{"formula": "SiO₂ (amorphous, 4.1 surface F per nm²)", "case": "intact adsorbed Hf(NEtMe)4, coverage 0.69 per nm²", "xc": "r2SCAN on r2SCAN+rVV10 geometries", "remark": "one small patch, and a learned potential made the glass; the surface is metastable, as it has a lower form", "ΔVL on adsorption with respect to the adsorbate-free substrate [eV]": -1.01}
{"formula": "fluorinated monoclinic HfO2(001), with 7.6 bridging F per nm²", "case": "intact adsorbed hexafluoroacetylacetone (enol), coverage 0.95 per nm²", "xc": "r2SCAN on r2SCAN+rVV10 geometries", "remark": "one of several forms of this termination; the surface is metastable, as it has a lower form; at best metastable, as a reacted form is lower", "ΔVL on adsorption with respect to the adsorbate-free substrate [eV]": -0.11}
{"formula": "monoclinic ZrO₂(1̄11) hydroxylated to 4.5 bridged OH groups/nm²", "case": "intact adsorbed SiH2Cl2, coverage 0.75 per nm²", "xc": "r2SCAN on r2SCAN+rVV10 geometries", "remark": "at best metastable, as a reacted form is lower; a bond of the surface opens", "ΔVL on adsorption with respect to the adsorbate-free substrate [eV]": 1.03}
{"formula": "H-terminated Ge(100)-(2×1) (one H per dimer atom)", "case": "reacted F2 (split into HF (with H from the slab, with no bond to the surface) and F (on Ge)), coverage 0.78 per nm²", "xc": "r2SCAN on r2SCAN+rVV10 geometries", "remark": "other products may be lower", "ΔVL on adsorption with respect to the adsorbate-free substrate [eV]": 0.26}